Q: What does r2SCAN+SOC give for In2BNP2 (Cm) (remark: doubtful: the gap is so narrow that the bands may be crossed or inverted)?
A: The calculated direct band gap is 0.204 eV.

Q: What does DFT (r2SCAN) give for ordered In0.2Ga0.8Sb (I-4m2, tetragonal)?
A: The volumetric mass density is 5.538 g/cm3, the average nearest-neighbor distance ⟨dNN⟩ is 2.679 angstrom, the unit-cell parameter a is 4.397 angstrom, the length of lattice vector c is 31.10 angstrom and the average of the 4 shortest interatomic distances from the Sb site is 2.694 angstrom.